Computed values

| Compound | System | Method | Remark | Thermochemical threshold energy at 0 K [eV] |
|---|---|---|---|---|
| the gas-phase dissociative ionization e⁻ + P(SH)2 → P(SH) + SH⁺ + 2 e⁻ | - | ωB97M-V//ωB97X-D3(BJ) | not checked against measurements; a ground state's spin is unsure | 13.19 |
| gas-phase dissociative electron attachment e⁻ + ZnEt2(NHMe2) → ZnEt(NHMe2)⁻ (as loosely held pieces) + C2H5 | - | ωB97M-V//ωB97X-D3(BJ) | not checked against measurements | 2.24 |
| gas-phase ion-pair formation e⁻ + SiMe(vinyl) → Si(vinyl)⁺ + CH3⁻ + e⁻ | - | B2GP-PLYP-D3(BJ)//ωB97X-D3(BJ) | not checked against measurements | 9.88 |
| gas-phase dissociative electron attachment e⁻ + AlH2(iPr) → AlH(iPr) + H⁻ | - | ωB97M-V//ωB97X-D3(BJ) | not checked against measurements | 2.86 |
| gas-phase dissociative ionization e⁻ + Hf(NH2)(NMe2)3 → Hf(NMe2)3 + NH2⁺ + 2 e⁻ | - | ωB97M-V//ωB97X-D3(BJ) | not checked against measurements | 15.79 |
| gas-phase dissociative ionization e⁻ + W(NtBu)2(NMe2)2 → W(NtBu)2(NMe2)⁺ + NMe2 + 2 e⁻ | - | PBE0-D3(BJ)//ωB97X-D3(BJ) | not checked against measurements | 10.05 |
| the gas-phase dissociative ionization e⁻ + InH(NH2) → In(NH2) + H⁺ + 2 e⁻ | - | ωB97M-V//ωB97X-D3(BJ) | not checked against measurements | 14.55 |
| gas-phase dissociative electron attachment e⁻ + TaCl(OMe) → Ta(OMe)⁻ + Cl | - | ωB97M-V//ωB97X-D3(BJ) | not checked against measurements; a ground state's spin is unsure; spin-contaminated | 5.13 |
| gas-phase dissociative electron attachment e⁻ + SiH2(NMe3) → SiH(NMe3) + H⁻ | - | CCSD(T)//ωB97X-D3(BJ) | not checked against measurements | 2.61 |
| the gas-phase dissociative electron attachment e⁻ + CuO → Cu⁻ + O | - | B2GP-PLYP-D3(BJ)//ωB97X-D3(BJ) | not checked against measurements | 1.62 |
| gas-phase dissociative ionization e⁻ + Rh(iPr-amd)(CO)2 → Rh(iPr-amd)(CO)⁺ + CO + 2 e⁻ | iPr-amd: N,N'-diisopropylacetamidinato | ωB97M-V//ωB97X-D3(BJ) | not checked against measurements | 8.74 |
| gas-phase ion-pair formation e⁻ + Si(GeH3)(OMe)3 → Si(GeH3)(OMe)2⁺ + OCH3⁻ + e⁻ | - | ωB97M-V//ωB97X-D3(BJ) | not checked against measurements | 9.44 |
| gas-phase EI fragmentation pathway AsOI$_2$ + e⁻ → AsI$_2$ + O⁺ + 2e⁻ | - | B2GP-PLYP-D3(BJ)//ωB97X-D3(BJ) | not checked against measurements | 17.00 |
| gas-phase ion-pair formation e⁻ + AlMe2(NMe2) → AlMe2⁺ + NMe2⁻ + e⁻ | - | B2GP-PLYP-D3(BJ)//ωB97X-D3(BJ) | not checked against measurements | 9.71 |
| the gas-phase ion-pair formation e⁻ + BH(PH3) → B(PH3)⁺ + H⁻ + e⁻ | - | B2GP-PLYP-D3(BJ)//ωB97X-D3(BJ) | not checked against measurements | 10.20 |
| gas-phase dissociative electron attachment e⁻ + Ge(OEt)4 → Ge(OEt)3 + OEt⁻ | - | ωB97M-V//ωB97X-D3(BJ) | not checked against measurements | 2.32 |
| electron-impact cracking of WOCl$_3$ gas to WOCl$_2$⁺ + Cl + 2e⁻ | - | r²SCAN-D4//ωB97X-D3(BJ) | not checked against measurements | 12.46 |
| the gas-phase dissociative ionization e⁻ + Ta(O)Me2 → Ta(O)Me⁺ + CH3 + 2 e⁻ | - | r²SCAN-D4//ωB97X-D3(BJ) | not checked against measurements | 10.54 |
| gas-phase dissociative electron attachment e⁻ + SiMe3(NEt2) → SiMe3 + NEt2⁻ | - | PBE0-D3(BJ)//ωB97X-D3(BJ) | not checked against measurements | 3.22 |
| gas-phase dissociative electron attachment e⁻ + Ta(NEt)Br3 → Ta(NEt)Br2⁻ + Br | - | B2GP-PLYP-D3(BJ)//ωB97X-D3(BJ) | not checked against measurements; a ground state's spin is unsure | 3.03 |
| gas-phase dissociative ionization e⁻ + cyclohexanone → C6H9O (SMILES O=C1[CH]CCCC1) + H⁺ + 2 e⁻ | - | r²SCAN-D4//ωB97X-D3(BJ) | - | 17.19 |
| the gas-phase dissociative electron attachment e⁻ + CHFCl → CHCl + F⁻ | - | B2GP-PLYP-D3(BJ)//ωB97X-D3(BJ) | not checked against measurements; a ground state's spin is unsure | 1.52 |
| gas-phase dissociative ionization e⁻ + GeHMe2Cl → GeMe2Cl⁺ + H + 2 e⁻ | - | PBE0-D3(BJ)//ωB97X-D3(BJ) | not checked against measurements | 10.31 |
| Cl atom elimination from AsCl$_2$(SH) upon gas-phase electron capture to leave the AsCl(SH)⁻ anion | - | B2GP-PLYP-D3(BJ)//ωB97X-D3(BJ) | not checked against measurements | 1.31 |